CaSn2O3 (Pnma) / r2SCAN+rVV10 / shear modulus μ: 19 GPa / modulus of elasticity: 48 GPa
AgZn3InS5 (C2221, #20) / DFT (r2SCAN) / enthalpy of formation: -0.80 eV per atom
MgFeIr (Cmcm, #63) / DFT (r2SCAN) / crystallographic density Dx: 9.96 g cm⁻³ / energy above the convex hull of competing phases: 33 meV atom⁻¹ / E_coh per atom: 4.75 eV per atom / density of states at the Fermi level: 0.56 per eV per atom
hollandite-type KAlTi3O8 (Cm, #8), (010) face / DFT (r2SCAN) / γ_surf: 1.46 J m⁻²
Sr5Ge2N6 (P212121, #19), Na_Sr / the study of a defect (r2SCAN, against HSE06's band edges) / formation energy of the defect with the Fermi level at mid-gap, under growth conditions that favour it: 1.02 eV
SrEu7Er8Te16 (R-3m) / r2SCAN+rVV10 / crystallographic density Dx: 7.67 g cm⁻³ / energy above the convex hull of competing phases: 6 meV atom⁻¹ / density of states at the Fermi level: 0.43 per eV per atom
LiCl (P63mc) / DFT (r2SCAN) / magnetization M: 0.00 μ_B/atom
ordered Mg0.25Cd0.75Te (P-43m, #215), Sb_Te / r2SCAN+rVV10, against HSE06's band edges / acceptor energy level EA measured from the top of the valence band: 0.66 eV / ionization energy of the deepest defect level, measured from the nearer band edge: 0.66 eV / defect-related photoluminescence (PL) peak energy: 0.98 eV / classical capture barrier: 0.66 eV